DFT results

r2SCAN predicts that La2MoO6 [P-6] (no spin) has a formation energy of -2.96 eV per atom.

r2SCAN gives ScWCu₂C [P1̄, triclinic] a magnetization M of 0.00 μB/atom.

r2SCAN+U predicts that KCoPO₄·H₂O [Pc, monoclinic] has a calculated density of 3.18 g cm⁻³ and an energy relative to competing phases of 1 meV atom⁻¹.

PBEsol+DMFT at 600 K with a fixed double counting, paramagnetic gives ZrMnSi₂ [Immm, orthorhombic] (double counting: fixed, kelvin: 600) a DMFT gap in the paramagnetic phase of 0.0 eV, a m*/m_band (DMFT) of 2.30, a DMFT Sommerfeld coefficient per mole of formula units of 23.1 mJ/(mol K²), a maximum single-axis long-lived local moment of the paramagnetic phase from DMFT of 1.30 μB and a largest instantaneous local magnetic moment along one axis from DMFT of 2.29 μB.

r2SCAN+rVV10 gives TlAgHgTe2 [Pnma] a modulus of elasticity in shear of 13 GPa and a Young modulus of 34 GPa.

r2SCAN gives Sc₅Nb₃Fe₆Be₉Al [R3m, rhombohedral] a calculated density of 4.92 g cm⁻³, an energy relative to competing phases of 136 meV atom⁻¹, an E_coh of 4.49 eV per atom and an electronic DOS g(EF) of 0.54 per eV per atom.

PBEsol predicts that lacunar spinel GaV₄S₈ [F4̄3m, cubic] has a modulus of elasticity in shear of 52 GPa and a Young modulus of 130 GPa.

r2SCAN gives CaAuSF [Cmme, orthorhombic] a formation energy of -2.19 eV per atom.